DFT-HSE06 predicts that Ca₃PClIBr (Pmmm) has an avg. distance from I to its 4 NNs of 3.021 Å.